Pd2AgZn intermetallic (No. 225), under 8 GPa pressure
functional: BEEF-vdW
lowest Γ-point phonon frequency excluding acoustic modes (imaginary reported as negative): 148.7 cm^-1

Cd3Hg2Se2Te3 (R3m)
functional: Stillinger-Weber (force field)
lowest Γ-point phonon frequency excluding acoustic modes (imaginary reported as negative): 27.20 cm^-1

Ca2CdZnSe2S2 (No. 5)
functional: DFT-PBEsol
static dielectric constant κ: 9

K2AuI (Fm-3m)
functional: LDA (VWN)
reciprocal of the direction-averaged inverse hole effective mass: 0.601 m₀